1. low-density amorphous InGaZnO4 (5.24 g/cm³), O atom (bonded to 2 Ga and 1 Zn; 2.83 Å from the defect) at an O vacancy holding one H (charge +1; as H on metal; the missing O was bonded to 1 Ga and 2 Zn; nearest metals Ga at 1.9 Å, Zn at 2.1 Å, Zn at 2.2 Å, Zn at 3.0 Å and Ga at 3.0 Å): HSE06 on r2SCAN geometries (remark: such values missed their lab check; a learned potential made the glass; includes a lasting rearrangement of the glass) ¹⁷O C_Q 5.90 MHz
2. Pca2_1 HfO2 (101) slab in vacuum (8 cation layers), polar c axis, coverage of 1 HCl per 36 Å² on each face: r2SCAN+rVV10 (remark: not checked against measurements; it may have no barrier to the lower form; sensitive to the arrangement of H; only metastable) electron potential energy in vacuum outside the positive polar surface minus that outside the negative one -2.31 eV, ionisation potential shift relative to the clean slab (measured from the bulk valence band maximum, averaged over the two faces) 1.41 eV
3. Ti(OiPr)4 adsorbed on 4H-SiC(0001), with one H on each top Si atom, coverage 0.64 per nm², intact: r2SCAN+rVV10 deformation energy of the surface 0.01 eV, adsorbate contribution to the deformation energy 0.02 eV, interaction energy between the deformed adsorbate and the deformed surface -0.76 eV, non-local van der Waals contribution to the adsorption energy -0.63 eV
4. a free-standing (10-10) film of 12 cation layers cut from α (corundum, R-3c) Al2O3, indexed on a 4.8 × 4.8 × 13.0 Å cell, at -2% biaxial strain, bare: r2SCAN+rVV10 (remark: this method missed its lab check) Δd_1,2/d_bulk (cation layers counted from the surface, average of both surfaces) -0.6 %, Δd_2,3/d_bulk (cation layers counted from the surface, average of both surfaces) 11.0 %, Δd_3,4/d_bulk (cation layers counted from the surface, average of both surfaces) -1.4 %, Δd_4,5/d_bulk (cation layers counted from the surface, average of both surfaces) 1.6 %, Δd_5,6/d_bulk (cation layers counted from the surface, average of both surfaces) -0.8 %, Δd_6,7/d_bulk (cation layers counted from the surface, average of both surfaces) 0.9 %
5. beta-Si3N4, pair made of a missing N atom and N-site C, charge-state-specific ground-state geometry: HSE (remark: the supercell may bias an open shell's anisotropy; not checked against measurements) strain derivative of the defect formation energy, dE_f/dε, for biaxial tension in the (001) plane, q = -1, E_F at the VBM 13 meV/%, rate of change of the formation energy with uniaxial-stress tensile strain along [100], q = -1, Fermi energy at the valence band edge, lowest value over orientations -114 meV/%, maximum strain derivative of the defect formation energy over orientations, uniaxial tension along [100], charge state -1, Fermi level at the VBM 113 meV/%
6. the transition state of the gas-phase protolysis WCl6 + (CH3)2NNH2 → W(CH3N(CH3)NH)Cl5 + HCl, singlet path: ωB97X-D3(BJ) incipient H–Cl bond distance 1.87 Å, Mayer bond order of the forming H-Cl bond 0.26
7. conversion of adsorbed N2H4 and adsorbed fluorine into adsorbed NH2NH and adsorbed HF on Mo(111): optB88-vdW//rev-vdW-DF2 (remark: the same calculation in rev-vdW-DF2 missed its lab check; a lower minimum lies just before the saddle) transition-state energy relative to the separately adsorbed reactants 0.61 eV
8. clean AlN(10-10), intact adsorbed SiMe3Cl, 1.08 nm⁻² coverage: r2SCAN on r2SCAN+rVV10 geometries (remark: at best metastable, as a reacted form is lower) ΔE_vac relative to the adsorbate-free surface -1.13 eV
9. CH3O overlayer on tetragonal MoSi2(112) with Si termination, supercell area of 1.24 nm²: optB88-vdW//rev-vdW-DF2 (remark: not checked against measurements; the surface itself rearranges) adsorbate formation energy, averaged over all adsorbates at 6.5/nm², with respect to CH4(g), H2O(g) and H2(g) -0.25 eV, adsorbate formation energy, averaged over all adsorbates at 7.3/nm², with respect to CH4(g), H2O(g) and H2(g) -0.18 eV, adsorbate formation energy, averaged over all adsorbates at 9.7/nm², with respect to CH4(g), H2O(g) and H2(g) 0.04 eV
10. Ti(NH)F(ads) → Ti(NH)(ads) + F(ads) on TiN(100) with mixed N/Ti termination: rev-vdW-DF2 Ti-F bond length in the transition state (breaking bond) 3.40 Å, magnitude of the imaginary vibrational wavenumber at the saddle point, slab kept rigid 155 1/cm, Q_ads^TS (Bader, net) -0.66 e, ΔE_ZPE‡ for the forward reaction -0.04 eV
11. an isolated pair of neutral P and As atoms, lowest electronic state found, classical scattering by the repulsive part of the potential, by centre-of-mass energy: scalar-relativistic LDA (remark: not checked against measurements) momentum-transfer cross section at 100 eV 3.36 Å², momentum-transfer cross section at 300 eV 1.95 Å², momentum-transfer cross section at 1000 eV 0.995 Å², momentum-transfer cross section at 3000 eV 0.466 Å²
12. bare rutile TiO2(110), etch step CF3I(g) → CF3 (on 1 O and 1 Ti) + I (on 1 Ti) (CF3I breaking its C-I bond), 1.15 nm² cell: r2SCAN+rVV10 (remark: not checked against measurements; sensitive to the slab's thickness) E_a from the adsorbed state 1.99 eV, E_TS − E_separated reactants 1.35 eV, reverse activation energy 3.41 eV, highest overall barrier between any state and a later state on the energy profile 1.99 eV